Simulation summary

PBEsol run on CN3Ti4 (space group #221) finished: mean atomic volume = 9 Å^3/atom
PET-MAD-S 1.6 (machine-learned potential) run on TaHfC2 (space group P4/mmm) finished: bulk elastic modulus = 241 GPa
AM05 run on Ga2Y (space group #191), (0001) biaxial strain, ε = +2.4% finished: D(E) averaged from about 0.2 eV below to about 0.2 eV above E_F = 0.470 states/eV per atom, average Fermi velocity = 6.050 10⁵ m/s, strain energy = 5.731 meV/atom, half-trace of the in-plane stress tensor (compression negative) = 0.774 GPa
r2SCAN+rVV10 run on AlTa (space group #221) finished: D(E) averaged from about 0.2 eV below to about 0.2 eV above E_F = 0.870 states/eV per atom